First-principles data

| Compound | System | Functional | Remark | Energy of the transition state less that on the clean surface, both relative to the gas [eV] |
|---|---|---|---|---|
| reaction Ru(dmbd)(CO)3* → Ru(dmbd)(CO)2* + CO* on Ru(0001) precovered with 3.8 CO per nm² | 1.59 nm² cell, dmbd: 2,3-dimethylbutadiene | r²SCAN+rVV10//rev-vdW-DF2 | the same calculation in rev-vdW-DF2 missed its lab check on clean surfaces' barriers; the clean surface's value is doubtful | 0.05 |